{"formula": "gaseous Cu(C5Me5)", "xc": "PBE0-D3(BJ)", "r_min(Cu–C), centre to ligand [Å]": 2.146, "longest center-to-ligand Cu-C distance [Å]": 2.150, "intrinsic atomic orbital charge on the central Cu [e]": 0.89, "Bader charge of the central Cu atom [e]": 0.51}
{"formula": "r-TiO2 (rutile phase)", "case": "(001) film at -2% biaxial strain, space group P42/mnm, the ideal rutile cell's axes a ≤ b", "xc": "LDA", "remark": "the same calculation in r2SCAN+rVV10 missed its lab check; r2SCAN+rVV10 missed a lab check of how strain shifts anatase's soft mode; undoped rutile TiO2 comes out much too soft", "soft-mode frequency along the a axis [cm⁻¹]": 150, "soft phonon frequency for polarization along b [cm⁻¹]": 150, "frequency of the soft mode polarized along c [cm⁻¹]": 153, "soft-mode fraction of the ionic dielectric tensor component ε_ion,aa": 0.95, "soft-mode share of the b-axis lattice permittivity": 0.95, "fraction of the c-axis ionic permittivity due to the soft mode": 1}
{"formula": "reaction Ni(EtCp)2* → Ni(EtCp)* + (EtCp)* on Al/Ni-terminated NiAl(110)", "xc": "harmonic transition-state theory on RPBE//rev-vdW-DF2", "remark": "the saddle is mainly another motion than the bond's breaking", "lg(k_rev/s⁻¹) at 300 °C, site-normalised, unit coverages": -2.5, "log10 of the fraction of gas-phase collisions with the surface that lead to reaction at 300 °C": -17.6}
{"formula": "Mo", "sg": "Im-3m, cubic", "case": "Zn on a lattice site (ZnMo)", "xc": "r2SCAN + defect scattering theory", "dilute-limit defect resistivity per at.% [μΩ cm per at.%]": 5.40}
{"formula": "K atom dissolved interstitially in amorphous Ta2N", "case": "relaxed from the largest voids, mean over sites", "xc": "RPBE on r2SCAN geometries", "remark": "not checked against measurements; a learned potential made the glass", "solution energy referenced to bulk K [eV]": 3.46}
{"formula": "4H-SiC (P63mc) with a substitutional As concentration of 1.0×10²¹/cm³ (2.08% of C lattice sites)", "case": "periodic array of neutral dopants, site beside 4 Si (hexagonal), at the undoped r2SCAN lattice, site symmetry 3m, no spin-orbit coupling", "xc": "r²SCAN", "remark": "the same calculation in HSE06 missed its lab check; another form is close in energy, and other methods may prefer it", "m*_opt (electrons) [m0]": 0.441, "unscreened plasma frequency [eV]": 1.77}
{"formula": "gaseous RuOBr2", "case": "name: dibromooxoruthenium", "xc": "B2GP-PLYP-D3(BJ)//ωB97X-D3(BJ)", "remark": "a ground state's spin is unsure", "relative electronic energy of the triplet (singlet = 0) [eV]": 0.24}
{"formula": "ZrCl4 adsorbed on Si(111), with one H on each top Si atom", "case": "coverage 0.87 per nm², intact", "xc": "rev-vdW-DF2//r2SCAN+rVV10", "remark": "not checked against measurements", "energy of adsorption, negative when adsorption is favorable [eV]": -0.36}
{"formula": "RuO3* dissociation to RuO2* + O* on Si/Ru(0001) with 15.7 Si atoms/nm²", "case": "1.02 nm² cell", "xc": "harmonic transition-state theory on optB88-vdW//rev-vdW-DF2", "remark": "the same calculation in rev-vdW-DF2 missed its lab check on clean surfaces' barriers; the barrier may be far too high, as the path may not begin at the reactant's lowest pose; the layer is metastable; only an estimate, as no saddle converged", "lg(k_rev/s⁻¹) at 300 °C, site-normalised, unit coverages": 0.1, "log10 of the fraction of gas-phase collisions with the surface that lead to reaction at 300 °C": 0.0}
{"formula": "(2×2)-O_fcc/Ir(111) at θ_O = 0.25", "case": "Cl atom (in Cl3Si; bonded to Si; one of 2 alike) of reacted SiCl4 (split into Cl3Si (on Ir and O) and Cl (on Ir)), coverage 0.98 per nm²", "xc": "r2SCAN ΔSCF on r2SCAN+rVV10 geometries", "remark": "not checked against measurements; other products may be lower", "ΔE_B(Cl 2p3/2) relative to Si-bonded Cl in SiCl4 gas with the surface's pre-adsorption work function added [eV]": -1.66, "ΔBE_initial(Cl 2p3/2) vs. Cl bonded to Si in SiCl4(g), with Φ of the adsorbate-free surface added [eV]": 0.12, "final-state relaxation contribution to the Cl 2p3/2 chemical shift from chlorine bonded to silicon in the free SiCl4 molecule, vacuum-referenced by adding the adsorbate-free surface's work function [eV]": -1.78}
{"formula": "the aqueous cleavage of the Si-N bond of Si(NH2)2(OH)-NHSiH3 (a cluster model of silicon nitride) by NH2O⁻", "case": "3 further explicit waters, etchant at 1 mol/L, associative path", "xc": "LC-ωPBE-D3(BJ)/SMD//B3LYP-D4", "remark": "this method missed its lab check; ωB97M-V's Si-N barriers are far below those from measured etch rates", "overall free-energy barrier ΔG‡ (25 °C, largest climb from the reactants or any earlier minimum) [kJ/mol]": 62.2, "log₁₀(k_TST/s⁻¹) per bond (25 °C, [etchant] = 1 M)": 1.9}
{"formula": "zircon-type HfSiO4", "case": "missing O atom (VO), charge +1, spin 1/2, about Cs symmetry, nucleus: O with 1 Si at 1.63 Å and 2 Hf at 2.14 to 2.22 Å, 3.47 Å from the atom with the most spin, mean of 2 alike", "xc": "HSE06", "remark": "this charge is never the stable one", "isotropic ¹⁷O hyperfine constant A_iso [MHz]": -6.07, "¹⁷O anisotropic HFCC A_aniso (A∥ = A_iso + 2A_aniso) [MHz]": -2.56, "¹⁷O nuclear quadrupole coupling e²Qq/h [MHz]": -2.49, "η_EFG": 0.79, "net spin within the atom's Voronoi cell [electrons]": 0.026, "integrated s spin density inside the atomic PAW sphere [electrons]": 0.001}
{"formula": "amorphous In2O3", "case": "In atom (bonded to 6 O; 2.72 Å from the defect) (the higher in coupling of 2 such) at interstitial H (charge +1; as a hydroxyl; nearest metals In at 2.7 Å, In at 2.7 Å, In at 2.7 Å, In at 2.8 Å and In at 2.9 Å)", "xc": "HSE06 on r2SCAN geometries", "remark": "such values missed their lab check, which had only other elements; a learned potential made the glass", "¹¹⁵In quadrupolar coupling constant C_Q [MHz]": -144}
{"formula": "GaP", "sg": "F-43m", "case": "interstitial Ni at the P core of the 30° Shockley partial, Burgers vector 1/6⟨112⟩, line along ⟨110⟩, glide plane (111), core structure: glide set, with its core atoms paired along the line, one defect per 15.4 Å of line", "xc": "HSE06 on r2SCAN geometries", "remark": "not checked against measurements", "stable q (core site, E_F − E_V = E_g/2) [e]": -1, "equilibrium charge state q in the bulk for E_F = E_VBM + E_g/2 [e]": 0.00, "charge transition level ε(+1/0) in the bulk, relative to the VBM [eV]": 0.70}
{"formula": "Zr(CH3NCH2)(N(CH3)2)3 adsorbed on Si-terminated ZrSi2(021) (axes c < a < b)", "xc": "RPBE//rev-vdW-DF2", "remark": "the same calculation in rev-vdW-DF2 missed its lab check", "ΔE_form (ref. Zr(s), CH4(g), NH3(g), H2(g)) [eV]": 7.84}
{"formula": "clean TiN (100) facet", "case": "reaction Ru(EtCp)2 → C14H17Ru* + H* (by C-H scission, with the H going to the surface's N; Ru(EtCp)2 = bis(ethylcyclopentadienyl)ruthenium), 1.16 nm² cell", "xc": "rev-vdW-DF2//r2SCAN+rVV10", "remark": "not checked against measurements", "reaction energy from the separated reactants to the adsorbed products [eV]": -0.03}
{"formula": "a-InGaZnO4 (low density, 4.75 g/cc)", "case": "O atom (bonded to 1 In, 1 Ga and 1 Zn at 1.85 to 2.07 Å), defect-free, quenched sample 7", "xc": "r²SCAN", "remark": "such values missed their lab check; a learned potential made the glass", "C_Q(¹⁷O) [MHz]": -4.69, "quadrupolar asymmetry": 0.61}
{"formula": "monolayer H-MoTe2 on a polar monolayer of α-In2Se3", "case": "2×2 on √3×√3 cells, rotated by 30°, the polar layer strained to fit, the polar layer's dipole away from H-MoTe2, which lies on its sixfold side", "xc": "r2SCAN+rVV10", "remark": "not checked against measurements; rough, as the gap is nearly or fully closed", "interlayer binding energy [meV/Å²]": 15.58, "vdW gap d_vdW (atomic plane to atomic plane) [Å]": 3.610, "electron transfer from the polar layer to H-MoTe2 [×10¹² cm⁻²]": -10.96}
{"formula": "gaseous WMe5", "case": "name: pentamethyltungsten", "xc": "ωB97X-D3(BJ)", "E_ZPE [eV]": 4.841}
{"formula": "adsorbate-free (111) surface of CoSi2 with Si/Co/Si as its top three atomic layers", "case": "surface Si atom (bonded to 3 Co and 3 Si, and to N of the adsorbate; 0.1 Å below the adsorbate-free surface's top heavy atom) beside intact adsorbed MeNH2, coverage 0.91 per nm²", "xc": "r2SCAN+rVV10", "minimum bond distance r_min(Si–Co) [Å]": 2.27, "max. Si-Co bond distance [Å]": 2.29, "length of the shortest silicon–silicon bond [Å]": 2.56, "Si-Si bond length (max) [Å]": 2.58, "Si(surface)-N(adsorbate) bond distance [Å]": 1.94}
{"formula": "N vacancy near the heterointerface of Al0.5Ga0.5N grown pseudomorphically on GaN(0001)", "case": "6.2 Å into the GaN from interface 2, the N face, (000-1), of GaN against Al0.5Ga0.5N, at a site bonded to 4 Ga", "xc": "HSE06", "remark": "one site in one model; a metastable level; this method missed its lab check", "thermodynamic charge transition level ε(+2/+1) referenced to the Al0.5Ga0.5N valence band maximum [eV]": 0.63, "(+2/+1) charge transition level below the CBM of Al0.5Ga0.5N [eV]": 3.51}
{"formula": "hydroxylated monoclinic HfO2(-111) slab carrying 2.3 bridging and 2.3 terminal OH groups per square nanometer", "case": "band of the rock of CH3 bonded to C (mixed with the twist of CH2 bonded to C and S; C-C stretch of CH3 bonded to C; the higher in wavenumber of 2 such; 2 modes per cell) at the reacting site after the step OH* + EtSH → SEt* + H2O, 1.3 nm² cell", "xc": "PBEsol", "remark": "not checked against measurements; the product may have lower forms; rough, from few k-points", "in-plane IR intensity per cell (x + y) [km/mol]": 1.6}
{"formula": "F atom transfer from adsorbed SiFN(CH3)2 to the Si-terminated C54-TiSi2(111) surface, leaving SiN(CH3)2*", "xc": "optB88-vdW//rev-vdW-DF2", "remark": "the same calculation in rev-vdW-DF2 missed its lab check", "reaction barrier measured from the adsorbed reactant [eV]": 0.80}
{"formula": "Al0.75Sc0.25N (wurtzite), Ca content 8.33% and Zr content 8.33% of cation sites", "case": "stress-free, one quasi-random Al28Sc12Zr4Ca4N48 cell, single domain", "xc": "LDA", "remark": "not checked against measurements", "piezoelectric modulus e33 [C m⁻²]": 3.08, "piezoelectric modulus e31 [C m⁻²]": -0.84, "piezoelectric modulus e15 [C m⁻²]": -0.28, "e31,eff of a substrate-clamped thin film [C m⁻²]": -3.39}